DFT results

formula	symmetry	theory	formation energy [eV/atom]
defect chalcopyrite ZnGa$_{2}$Se$_{4}$	No. 82	revTPSS	-0.62